DFT results

| Crystal | System | Method | Remark | r(Ge_attacked···Ge_leaving) [Å] | Distance of the molecule's fluorine atom from the attacked germanium atom [Å] | Separation between the incoming molecule's F and the transferred H [Å] | Internuclear distance r from the migrating H to the leaving-group Ge [Å] |
|---|---|---|---|---|---|---|---|
| amorphous-phase GeSe | reaction Ge-Ge + HF → Ge-F + H-Ge of one molecule with one Ge-Ge bond, in the reacted configuration of a chosen 2.55 Å Ge–Ge bond whose attacked Ge is bonded to 2 Se and 2 Ge and whose leaving Ge is bonded to 3 Se and 1 Ge at 105°, 115° and 132° to it | r2SCAN+rVV10 | a learned potential made the glass | 3.87 | 1.79 | 2.22 | 1.52 |